## amorphous ZrSiO4, V on Zr's site, mean over sites, Fermi level at the valence band's top, against bcc V and ω-Zr
r²SCAN results
remark: the same calculation in HSE06 failed its lab check; a learned potential made the glass
defect formation energy E_f in the +1 charge state: 2.14 eV
defect formation energy E_f in the 0 charge state: 3.68 eV
defect formation energy E_f in the -1 charge state: 6.37 eV
defect formation energy E_f in the -2 charge state: 10.51 eV

## amorphous Ge46In6Se48
r2SCAN+rVV10 results
remark: a learned potential made the glass; this method failed its lab check; its conductivities tend to be low
AF thermal conductivity at 600 K: 0.219 W m-1 K-1

## amorphous Fe74Si13B9Zr2Co1Cu1
r²SCAN results
remark: a learned potential made the glass
harmonic heat capacity at 100 K: 0.240 kJ/(kg K)
harmonic heat capacity at 150 K: 0.336 kJ/(kg K)
harmonic heat capacity at 200 K: 0.392 kJ/(kg K)
harmonic heat capacity at 250 K: 0.425 kJ/(kg K)
harmonic heat capacity at room temperature: 0.447 kJ/(kg K)
harmonic heat capacity at 400 K: 0.470 kJ/(kg K)

## glassy AlLuSiOx (Al:Lu:Si = 83:12:5)
r2SCAN+rVV10 results
remark: a learned potential made the glass
amorphous limit of thermal conductivity (Cahill–Pohl) at room temperature: 1.3 W m-1 K-1
Cahill-Pohl minimum thermal conductivity at high temperature: 1.6 W m-1 K-1
longitudinal sound velocity vl: 6.72 km/s
shear wave speed: 3.75 km/s